Simulation summary

[DFT (PBEsol)] orthorhombic LiCaBi(100) in Pnma, #62, 11.5 Å thick film (remark: doubtful: the cell's symmetry or starting geometry may have kept it from a lower structure): IP = 3.39 eV
[TASK] orthorhombic MgCdSSe(110) in Pmn21, #31, 10.8 Å thick film: IP = 6.30 eV
[r2SCAN+D4] In2S3 in R-3c, (10-10) surface, 5.7 Å film: IP = 6.77 eV
[r2SCAN meta-GGA] orthorhombic Sc2Se3(001) in Fddd, #70, 5.7 Å thick film: IP = 5.40 eV
[HSE12] monoclinic Pb3Sn2Se2Te3(100) in C2/m, #12, 6.4 Å thick film: IP = 4.74 eV
[r2SCAN meta-GGA] SiSbSe3, sheet: IP = 5.60 eV
[DFT (PBEsol)] tetragonal Cs2MnF2Cl4(100) in I4/mmm, #139, 3.4 Å thick film: IP = 6.39 eV
[WC] monoclinic KHgSe(001) in C2/m, #12, 14.5 Å thick film: IP = 3.32 eV
[DFT-LDA] scheelite ScVO4(001), 5.3 Å thick film: IP = 8.19 eV
[MS1] monoclinic YCuSTe(100) in P21/c, #14, 12.4 Å thick film: IP = 4.26 eV
[DFT (PBEsol)] InGaSeTe, sheet (remark: doubtful): IP = 4.90 eV
[HSE06 hybrid DFT] cubic IrPTe(001) in P213, #198, 15.1 Å thick film: IP = 5.30 eV